* Sn3Ge3N8 (P-6), +2% [1-100] uniaxial strain, lateral dimensions fixed: PET-OMAD-S+D3(BJ) (machine-learned potential) energy relative to the unstrained cell 2.264 meV/atom, uniaxial stress, positive in tension 2.648 GPa
* Ni4Mn (I4/mmm): PET-OMat-S (machine-learned potential) volume 10.8 Å³/atom
* SnGe2S3 (Cm): DFT (PBEsol) (remark: doubtful: it relaxed to a cell whose proportions differ from the given one's by over 8%) bulk modulus 43 GPa
* GeSn5N8 (R-3m): DFT (PBE) (remark: doubtful: the gap is so narrow that the bands may be crossed or inverted) computed band gap 0.08 eV
* AuBr (P42/ncm): PET-MAD-S 1.6+D3(BJ) (machine-learned potential) elastic constant C44 9.76 GPa, Poisson's ratio (Hill average) 0.334
* NiCo2Pd (Pmm2): PET-OMat-S (machine-learned potential) bulk modulus 175 GPa
* ScGaSi2O7 (C2): DFT (PBE) mean electron effective mass 0.61 m_e
* NaReO4 (I41/a), +3.6% biaxial strain in the (001) plane: DFT (PBEsol) (remark: doubtful) hole mass (harmonic mean over directions) 3.137 m_e
* AuSbO2 (P4mm): WC computed band gap 0.00 eV
* WSSe, free-standing 2D crystal, ε_biax = +1% in plane: DFT (PBEsol) ionization energy 5.42 eV
* AgCu4NiSn2 (R3m): PET-OMat-S (machine-learned potential) (remark: without LO-TO splitting) highest zone-center phonon frequency 193 cm-1
* NbCrTe4, free-standing 2D crystal: HSE03 computed band gap 0.00 eV
* Zn3MgO4 (Amm2), ε_[010] = -2.4%, uniaxial: PET-OMat-S (machine-learned potential) energy relative to the unstrained cell 2.733 meV/atom, uniaxial stress, positive in tension -2.972 GPa
* NiAs-type MnSe (P63/mmc), +1% biaxial strain in the (0001) plane: PET-OMat-S (machine-learned potential) (remark: without LO-TO splitting) highest zone-center phonon frequency 189 cm-1
* AuPd6Fe (P4/mmm), ε_biax = +1.5% in the (110) plane, all other strains zero: EAM (force field) energy relative to the unstrained cell 8.115 meV/atom, mean in-plane stress, positive in tension 5.680 GPa
* Al2SbAs (Pmn2_1): DFT (PBE) volume 26.8 Å³/atom